Within optPBE-vdW, AlWO4 (P2_1/c, No. 14) is found to have a density of states within about 0.4 eV of the Fermi level of 0.477 states/eV per atom. Within DFT (PBEsol), Au3Cr (P6_3/mmc, No. 194) (spins up-up-down-down) is found to have a density of states within about 0.4 eV of the Fermi level of 0.495 states/eV per atom, a largest spin moment on one atom of 3.570 μB and an energy relative to the parallel start of -81.80 meV per Cr atom. C8H7Cl4N2O2 (P2_1/m, No. 11) (at 1.5 GPa) was studied in r2SCAN+rVV10, where its density of states within about 0.4 eV of the Fermi level equals 0.044 states/eV per atom. Within TASK, AlFe4Co8Si3 (Pm-3m, No. 221) (+3% biaxial strain in the (001) plane) is found to have a density of states within about 0.4 eV of the Fermi level of 0.193 states/eV per atom, a spin polarisation near the Fermi level of 56.59 % and a largest spin moment on one atom of 3.165 μB. Within r2SCAN+rVV10, MoZr3Se6Te2 (P3m1) (at 4.5 GPa) is found to have a density of states within about 0.4 eV of the Fermi level of 0.312 states/eV per atom. Within DFT (PBEsol), Ni4Pt2PdFe (P-4m2, No. 115) (at 3 GPa) is found to have a density of states within about 0.4 eV of the Fermi level of 1.202 states/eV per atom, a spin polarisation near the Fermi level of -38.75 % and a largest spin moment on one atom of 2.879 μB. Within r2SCAN meta-GGA, Al6Sn4TiHf (I-42m, No. 121) is found to have a density of states within about 0.4 eV of the Fermi level of 0.359 states/eV per atom. Within HSE06 hybrid DFT, Sn3W2S2Se8 (P3m1, No. 156) is found to have a density of states within about 0.4 eV of the Fermi level of 0.154 states/eV per atom. Within r2SCAN+SOC, Sn3Y (P4/mmm, No. 123) (on the lattice of NpSn3) is found to have a density of states within about 0.4 eV of the Fermi level of 0.442 states/eV per atom. Al5GaFe4 (P4/mmm, No. 123) (spins ferromagnetic) was studied in r2SCAN meta-GGA, where its density of states within about 0.4 eV of the Fermi level equals 0.517 states/eV per atom, its spin polarisation near the Fermi level equals -38.39 % and its largest spin moment on one atom equals 2.023 μB. Within DFT-LDA, Mn2SrN3 (Cmcm, No. 63) (on the lattice of BaMn2N3) is found to have a density of states within about 0.4 eV of the Fermi level of 0.578 states/eV per atom. NbWTa2Se8 (P-6m2, No. 187) was studied in r2SCAN+rVV10, where its density of states within about 0.4 eV of the Fermi level equals 0.516 states/eV per atom.